Simulation summary

At the r²SCAN level, ordered NbIrSn$_{0.5}$Ge$_{0.5}$ [Pm] shows an average Nb Bader charge of 1.45 e, an average Ir Bader charge of -1.65 e, an average Sn Bader charge of 0.35 e and an average Ge Bader charge of 0.05 e.